{"formula": "KSb₂O₄H₂Te₂", "sg": "R3̄", "xc": "r2SCAN shifted to the HSE06 gap", "n(0)": 3.11, "ε∞": 9.70, "refractive index at 589 nm": 3.01, "long-wavelength Δn": 0.126, "birefringence Δn at 589 nm": 0.124, "threshold energy for direct absorption of 1 per micrometer [eV]": 1.13}
{"formula": "K₂NiTe₂", "sg": "Immm", "xc": "r2SCAN+rVV10 shifted to the HSE06 gap", "n(0)": 2.42, "ε∞": 5.88, "refractive index at 589 nm": 2.71, "long-wavelength Δn": 0.740, "birefringence Δn at 589 nm": 1.116, "threshold energy for direct absorption of 1 per micrometer [eV]": 2.71}
{"formula": "SrRh(PO4)2", "sg": "C2/m", "xc": "r2SCAN shifted to the HSE06 gap", "n(0)": 2.08, "ε∞": 4.31, "refractive index at 589 nm": 2.48, "long-wavelength Δn": 0.388, "birefringence Δn at 589 nm": 1.142, "threshold energy for direct absorption of 1 per micrometer [eV]": 1.58}
{"formula": "RbPb2UBr8", "sg": "P2/m", "xc": "r2SCAN+U shifted to the HSE06 gap", "n(0)": 1.95, "ε∞": 3.81, "refractive index at 589 nm": 2.08, "long-wavelength Δn": 0.089, "birefringence Δn at 589 nm": 0.222, "threshold energy for direct absorption of 1 per micrometer [eV]": 2.35}
{"formula": "Na2CeMnSe4", "sg": "P2/m", "xc": "r2SCAN shifted to the HSE06 gap", "n(0)": 2.64, "ε∞": 6.97, "refractive index at 589 nm": 2.31, "long-wavelength Δn": 0.439, "birefringence Δn at 589 nm": 0.451, "threshold energy for direct absorption of 1 per micrometer [eV]": 1.45}
{"formula": "beta-cobalt(II) sulfate", "xc": "r2SCAN+U shifted to the HSE06 gap", "n(0)": 1.71, "ε∞": 2.92, "refractive index at 589 nm": 1.73, "long-wavelength Δn": 0.013, "birefringence Δn at 589 nm": 0.013, "constringence": 57}
{"formula": "Cu2ScO4", "sg": "C2/c", "xc": "r2SCAN shifted to the HSE06 gap", "n(0)": 2.71, "ε∞": 7.32, "refractive index at 589 nm": 3.84, "long-wavelength Δn": 0.530, "birefringence Δn at 589 nm": 1.051, "threshold energy for direct absorption of 1 per micrometer [eV]": 1.99}
{"formula": "Cu₃P₄S₃Br₃", "sg": "Pnma", "xc": "r2SCAN shifted to the HSE06 gap", "n(0)": 2.33, "ε∞": 5.43, "refractive index at 589 nm": 2.47, "long-wavelength Δn": 0.174, "birefringence Δn at 589 nm": 0.220, "threshold energy for direct absorption of 1 per micrometer [eV]": 3.06}
{"formula": "CaAtCl", "sg": "C2/m", "xc": "r2SCAN shifted to the HSE06 gap + SOC", "n(0)": 1.93, "ε∞": 3.73, "refractive index at 589 nm": 2.00, "long-wavelength Δn": 0.029, "birefringence Δn at 589 nm": 0.038, "constringence": 19}
{"formula": "CsPbRhCl6", "sg": "P312", "xc": "r2SCAN+rVV10 shifted to the HSE06 gap", "n(0)": 1.83, "ε∞": 3.34, "refractive index at 589 nm": 1.88, "long-wavelength Δn": 0.047, "birefringence Δn at 589 nm": 0.055, "constringence": 20}
{"formula": "TlCuZrSe₂S", "sg": "Cmcm", "xc": "r2SCAN shifted to the HSE06 gap", "n(0)": 3.18, "ε∞": 10.1, "refractive index at 589 nm": 3.61, "long-wavelength Δn": 0.289, "birefringence Δn at 589 nm": 0.895, "threshold energy for direct absorption of 1 per micrometer [eV]": 1.39}
{"formula": "PbV(OH)₂F₃", "sg": "P1̄", "xc": "r2SCAN+U+rVV10 shifted to the HSE06 gap", "n(0)": 1.76, "ε∞": 3.11, "refractive index at 589 nm": 1.79, "long-wavelength Δn": 0.063, "birefringence Δn at 589 nm": 0.072, "constringence": 42}